Calculated properties

Co7Al2 (P-3m1) (spins ferromagnetic) was studied in DFT (LDA) (remark: doubtful: it includes the strain energy of another functional's geometry), where its E_f equals -0.17 eV/atom.